DFT results

crystal	symmetry	functional	result
Cu$_3$Hf$_2$Sc	P4/mmm, No. 123	GGA-PBEsol	heat of formation -0.15 eV/atom
PtBaAs$_2$	P2/m, No. 10	HSE	lowest q = 0 optical phonon frequency ν$_{opt}$ (minus sign if imaginary) 71.30 1/cm